DFT results

amorphous SiO2 with 4.1 OH/nm², reaction [C2H3O2]* + Ru(tmm)(CO)3 → [C2H3O2]Ru(tmm)(CO)2* + CO (Ru(tmm)(CO)3 = tricarbonyl(trimethylenemethane)ruthenium) at a full inhibitor layer of acetic acid (bound by AcOH + OH* → C2H3O2* + H2O; 3.4 per nm²), less one molecule per cell,, 1.45 nm² supercell, gas pressure 10 Pa; transition-state theory on r2SCAN+rVV10 (remark: not checked against measurements; an unconfirmed saddle; one patch of a glass that a learned potential made; the slab has a lower form; with estimated vibrations); log10 of the prefactor of the reaction from the adsorbed state in s⁻¹ at 250 °C: 12.5; log10 of the surface reaction rate constant relative to the adsorbed state, k in s⁻¹, T = 250 °C: -5.7
amorphous HfO2 with 6.7 OH/nm², reaction [CH3S]* + Hf(NMe2)4 → NMe2* + [CH3S]Hf(NMe2)3 (Hf(NMe2)4 = tetrakis(dimethylamido)hafnium) at a full inhibitor layer of methanethiol (bound by MeSH + OH* → CH3S* + H2O; 3.3 per nm²), 1.19 nm² supercell, gas pressure 10 Pa; transition-state theory on r2SCAN+rVV10 (remark: not checked against measurements; from a constrained structure, not a true saddle; one patch of a glass that a learned potential made; the products lie above the transition state; with estimated vibrations); log10 of the prefactor of the reaction from the adsorbed state in s⁻¹ at 250 °C: 13.1; log10 of the surface reaction rate constant relative to the adsorbed state, k in s⁻¹, T = 250 °C: 6.0
pristine Si(100) with tilted dimers in a p(2×2) arrangement, reaction PH2(tBu) → PH2* + tBu* (PH2(tBu) = (tert-butyl)phosphine), 1.18 nm² supercell, gas pressure 10 Pa; transition-state theory on r2SCAN+rVV10 (remark: this method missed its lab check on sticking probabilities; a higher saddle may lie on the way; a lower path may exist; with estimated vibrations); log10 of the prefactor of the reaction from the adsorbed state in s⁻¹ at 250 °C: 12.9; log10 of the surface reaction rate constant relative to the adsorbed state, k in s⁻¹, T = 250 °C: -1.8
clean (110) facet of Mo, reaction [C4H7O]* + Mo(CO)6 → [C4H7O]Mo(CO)5* + CO at a full inhibitor layer of butanal (bound by butanal → C4H7O* + ½ H2; 5.9 per nm²), less one molecule per cell,, 1.54 nm² supercell, gas pressure 10 Pa; transition-state theory on r2SCAN+rVV10 (remark: not checked against measurements; a higher saddle may lie on the way; an unconfirmed saddle; with estimated vibrations); log10 of the prefactor of the reaction from the adsorbed state in s⁻¹ at 250 °C: 9.0; log10 of the surface reaction rate constant relative to the adsorbed state, k in s⁻¹, T = 250 °C: -16.3